| Formula | Space group | Functional | Mean atomic volume [Å3/atom] |
|---|---|---|---|
| trigonal CdHgTe2 | P3m1, no. 156 | PBEsol+D3 | 33 |
| trigonal Pt2V2S7Te | P3m1, no. 156 | PBE+D3(BJ) | 18 |
| rhombohedral RbO3Br | R3m, no. 160 | PET-OMAD-S (machine-learned potential) | 18 |
| cubic InAlO3 | Pm-3m, no. 221 | PBE | 10 |